[scalar-relativistic r2SCAN] S + Kr system (two neutral atoms in free space), lowest electronic state found, unrestricted calculation: expectation value of S² (0.5 Å apart) = 6.00, expectation value of S² (0.6 Å apart) = 6.01, expectation value of S² (0.7 Å apart) = 6.01, expectation value of S² (0.8 Å apart) = 6.01, expectation value of S² (0.9 Å apart) = 0.00, expectation value of S² (1 Å apart) = 0.00
[scalar-relativistic r2SCAN] S + Fe system (two neutral atoms in free space), lowest electronic state found, unrestricted calculation: expectation value of S² (0.2 Å apart) = 0.00, expectation value of S² (0.25 Å apart) = 2.01, expectation value of S² (0.3 Å apart) = 2.01, expectation value of S² (0.35 Å apart) = 2.01, expectation value of S² (0.4 Å apart) = 2.00, expectation value of S² (0.45 Å apart) = 0.00
[scalar-relativistic r2SCAN] In + I system (two neutral atoms in free space), lowest electronic state found, unrestricted calculation: expectation value of S² (0.8 Å apart) = 2.16, expectation value of S² (0.9 Å apart) = 0.00, expectation value of S² (1 Å apart) = 0.00, expectation value of S² (1.1 Å apart) = 0.00, expectation value of S² (1.2 Å apart) = 0.00, expectation value of S² (1.3 Å apart) = 0.00
[scalar-relativistic r2SCAN] O + Ne system (two neutral atoms in free space), lowest electronic state found, unrestricted calculation: expectation value of S² (2.2 Å apart) = 2.01, expectation value of S² (2.4 Å apart) = 2.01, expectation value of S² (2.6 Å apart) = 2.01
[scalar-relativistic r2SCAN] Ar + Ge system (two neutral atoms in free space), lowest electronic state found, unrestricted calculation: expectation value of S² (1.1 Å apart) = 2.01, expectation value of S² (1.2 Å apart) = 2.01, expectation value of S² (1.3 Å apart) = 2.01, expectation value of S² (1.4 Å apart) = 2.01, expectation value of S² (1.5 Å apart) = 2.01, expectation value of S² (1.6 Å apart) = 2.01
[scalar-relativistic r2SCAN] an isolated pair of neutral Cs and Bi atoms, lowest electronic state found, spin-unrestricted: expectation value of S² (0.4 Å apart) = 0.00, expectation value of S² (0.45 Å apart) = 0.00, expectation value of S² (0.5 Å apart) = 0.00, expectation value of S² (0.6 Å apart) = 0.00, expectation value of S² (0.7 Å apart) = 1.00, expectation value of S² (0.8 Å apart) = 2.01
[scalar-relativistic r2SCAN] Sn + W system (two neutral atoms in free space), lowest electronic state found, unrestricted calculation: expectation value of S² (0.9 Å apart) = 0.00, expectation value of S² (1 Å apart) = 0.00, expectation value of S² (1.1 Å apart) = 0.00, expectation value of S² (1.2 Å apart) = 2.02, expectation value of S² (1.3 Å apart) = 2.03, expectation value of S² (1.4 Å apart) = 2.02
[scalar-relativistic r2SCAN] an isolated pair of neutral C and Cu atoms, lowest electronic state found, spin-unrestricted: expectation value of S² (0.4 Å apart) = 0.76, expectation value of S² (0.45 Å apart) = 0.76, expectation value of S² (0.5 Å apart) = 3.76, expectation value of S² (0.6 Å apart) = 3.75, expectation value of S² (0.7 Å apart) = 3.75, expectation value of S² (0.8 Å apart) = 3.75
[scalar-relativistic r2SCAN] Bi + Bi system (two neutral atoms in free space), lowest electronic state found, unrestricted calculation: expectation value of S² (1.6 Å apart) = 0.00, expectation value of S² (1.8 Å apart) = 0.00, expectation value of S² (2 Å apart) = 0.00, expectation value of S² (2.2 Å apart) = 0.00, expectation value of S² (2.4 Å apart) = 0.00, expectation value of S² (2.6 Å apart) = 0.24
[scalar-relativistic r2SCAN] an isolated pair of neutral Y and I atoms, lowest electronic state found, spin-unrestricted: expectation value of S² (0.8 Å apart) = 0.00, expectation value of S² (0.9 Å apart) = 0.00, expectation value of S² (1 Å apart) = 0.00, expectation value of S² (1.1 Å apart) = 0.00, expectation value of S² (1.2 Å apart) = 2.01, expectation value of S² (1.3 Å apart) = 2.23
[scalar-relativistic r2SCAN] Ga + Hg system (two neutral atoms in free space), lowest electronic state found, unrestricted calculation: expectation value of S² (1.4 Å apart) = 0.76, expectation value of S² (1.5 Å apart) = 0.76, expectation value of S² (1.6 Å apart) = 0.76, expectation value of S² (1.8 Å apart) = 0.76, expectation value of S² (2 Å apart) = 0.76, expectation value of S² (2.2 Å apart) = 0.76
[scalar-relativistic r2SCAN] an isolated pair of neutral Na and Mg atoms, lowest electronic state found, spin-unrestricted: expectation value of S² (0.1 Å apart) = 3.75, expectation value of S² (0.125 Å apart) = 0.76, expectation value of S² (0.15 Å apart) = 0.75, expectation value of S² (0.2 Å apart) = 0.75, expectation value of S² (0.25 Å apart) = 0.77, expectation value of S² (0.3 Å apart) = 0.77